DFT results

Cr8Ru (I4/mmm, No. 139) by r²SCAN => elastic constant C33 522.9 GPa, elastic constant C44 116.2 GPa, Poisson's ratio (Hill average) 0.295, longitudinal speed of sound in a polycrystal 7.517 km/s, transverse speed of sound in a polycrystal 4.056 km/s, elastic Debye temperature 594.8 K
Cu4Ni4Zn (I4/mmm, No. 139) by GGA-PBEsol => elastic constant C33 248.3 GPa, elastic constant C44 113.6 GPa, Poisson's ratio (Hill average) 0.324, longitudinal speed of sound in a polycrystal 5.586 km/s, transverse speed of sound in a polycrystal 2.850 km/s, elastic Debye temperature 427.7 K
Ti2Co3Ir3 (R-3m) by SOGGA => elastic constant C33 558.0 GPa, elastic constant C44 127.8 GPa, Poisson's ratio (Hill average) 0.274, longitudinal speed of sound in a polycrystal 5.941 km/s, transverse speed of sound in a polycrystal 3.314 km/s, elastic Debye temperature 471.5 K
AlN6NbW4 (P3m1, No. 156) by GGA-PBEsol => elastic constant C33 588.6 GPa, elastic constant C44 56.31 GPa, Poisson's ratio (Hill average) 0.379
Ni2Sn (P6_3/mmc, No. 194) by GGA-PBEsol => elastic constant C33 310.4 GPa, elastic constant C44 29.86 GPa, Poisson's ratio (Hill average) 0.384, longitudinal speed of sound in a polycrystal 4.833 km/s, transverse speed of sound in a polycrystal 2.096 km/s, elastic Debye temperature 296.4 K
AlCuV (P4/nmm, No. 129) by GGA-PBEsol => elastic constant C33 241.3 GPa, elastic constant C44 101.3 GPa, Poisson's ratio (Hill average) 0.280, longitudinal speed of sound in a polycrystal 6.543 km/s, transverse speed of sound in a polycrystal 3.618 km/s, elastic Debye temperature 509.5 K
AlCInSc2 (P4/mmm, No. 123) by HSE => elastic constant C33 194.6 GPa, elastic constant C44 107.2 GPa, Poisson's ratio (Hill average) 0.187
Ni3Si8Ti (R-3m, No. 166) by GGA-PBEsol => elastic constant C33 243.8 GPa, elastic constant C44 65.67 GPa, Poisson's ratio (Hill average) 0.328
Nb2Si2V (P4/mbm, No. 127) by GGA-PBEsol => elastic constant C33 314.5 GPa, elastic constant C44 156.6 GPa, Poisson's ratio (Hill average) 0.242, longitudinal speed of sound in a polycrystal 7.543 km/s, transverse speed of sound in a polycrystal 4.401 km/s, elastic Debye temperature 592.5 K
Co5GeSi4 (P4/m, No. 83) by GGA-PBEsol => elastic constant C33 344.5 GPa, elastic constant C44 54.58 GPa, Poisson's ratio (Hill average) 0.400, longitudinal speed of sound in a polycrystal 5.886 km/s, transverse speed of sound in a polycrystal 2.399 km/s, elastic Debye temperature 365.9 K
NbMo6 (R-3) by GGA-PBEsol => elastic constant C33 399.4 GPa, elastic constant C44 137.8 GPa, Poisson's ratio (Hill average) 0.305, longitudinal speed of sound in a polycrystal 6.460 km/s, transverse speed of sound in a polycrystal 3.420 km/s, elastic Debye temperature 455.5 K
Ba3Si8Sr (P-3m1, No. 164) by GGA-PBEsol => elastic constant C33 73.21 GPa, elastic constant C44 52.24 GPa, energy of mixing from BaSi2 and SrSi2 in the P-3m1 structure 2.571 meV/atom, Poisson's ratio (Hill average) 0.215, longitudinal speed of sound in a polycrystal 5.125 km/s, transverse speed of sound in a polycrystal 3.087 km/s
C2N3Nb2Ti3 (I4/mmm, No. 139) by GGA-PBEsol => elastic constant C33 646.3 GPa, elastic constant C44 152.8 GPa, Poisson's ratio (Hill average) 0.239, longitudinal speed of sound in a polycrystal 9.229 km/s, transverse speed of sound in a polycrystal 5.402 km/s, elastic Debye temperature 826.4 K
BiNi12Sn3 (P4/mmm, No. 123) by GGA-PBEsol => elastic constant C33 271.1 GPa, elastic constant C44 96.88 GPa, Poisson's ratio (Hill average) 0.302
AlLaO6ScY (R3, No. 146) by GGA-PBEsol => elastic constant C33 240.4 GPa, elastic constant C44 54.14 GPa, highest zone-centre vibration of the computed cell 663.9 cm⁻¹, energy of mixing from LaSc2AlO6 and LaY2AlO6 in the R3 structure 51.30 meV/atom, Poisson's ratio (Hill average) 0.300, longitudinal speed of sound in a polycrystal 6.806 km/s
CHf2N3Ta2 (P-3m1, No. 164) by GGA-PBEsol => elastic constant C33 603.9 GPa, elastic constant C44 127.8 GPa, Poisson's ratio (Hill average) 0.270, longitudinal speed of sound in a polycrystal 6.087 km/s, transverse speed of sound in a polycrystal 3.418 km/s, elastic Debye temperature 509.1 K
CaIr2SiGe (P4/nmm) by GGA-PBEsol => elastic constant C33 219.5 GPa, elastic constant C44 45.91 GPa, Poisson's ratio (Hill average) 0.367, longitudinal speed of sound in a polycrystal 4.663 km/s, transverse speed of sound in a polycrystal 2.136 km/s, elastic Debye temperature 278.4 K
Al7RhRu6 (P4/mmm, No. 123) by r²SCAN => elastic constant C33 355.7 GPa, elastic constant C44 130.0 GPa, Poisson's ratio (Hill average) 0.273
SrPtZn (P4/nmm) by GGA-PBEsol => elastic constant C33 79.68 GPa, elastic constant C44 33.84 GPa, Poisson's ratio (Hill average) 0.332, longitudinal speed of sound in a polycrystal 3.274 km/s, transverse speed of sound in a polycrystal 1.641 km/s, elastic Debye temperature 195.0 K
CCr2Pd2 (R-3m, No. 166) by GGA-PBEsol => elastic constant C33 430.6 GPa, elastic constant C44 89.51 GPa, Poisson's ratio (Hill average) 0.299, longitudinal speed of sound in a polycrystal 6.275 km/s, transverse speed of sound in a polycrystal 3.361 km/s, elastic Debye temperature 495.1 K
Ir4Mo5Rh (P4/mmm, No. 123) by GGA-PBEsol => elastic constant C33 549.9 GPa, elastic constant C44 229.3 GPa, Poisson's ratio (Hill average) 0.265, longitudinal speed of sound in a polycrystal 6.100 km/s, transverse speed of sound in a polycrystal 3.447 km/s, elastic Debye temperature 468.2 K
Au5Lu3 (P-62m, No. 189) by GGA-PBEsol => elastic constant C33 139.9 GPa, elastic constant C44 45.27 GPa, highest zone-centre vibration of the computed cell 138.4 cm⁻¹, Poisson's ratio (Hill average) 0.332, longitudinal speed of sound in a polycrystal 3.328 km/s, transverse speed of sound in a polycrystal 1.668 km/s
As2Ca6Ni (P-62m, No. 189) by GGA-PBEsol => elastic constant C33 67.89 GPa, elastic constant C44 22.97 GPa, Poisson's ratio (Hill average) 0.275, longitudinal speed of sound in a polycrystal 4.701 km/s, transverse speed of sound in a polycrystal 2.621 km/s, elastic Debye temperature 294.4 K
InAl3N2P2 (P3m1) by r²SCAN => elastic constant C33 255.2 GPa, elastic constant C44 47.08 GPa, Poisson's ratio (Hill average) 0.297, Vickers hardness (empirical estimate) 7.858 GPa, longitudinal speed of sound in a polycrystal 6.998 km/s, transverse speed of sound in a polycrystal 3.762 km/s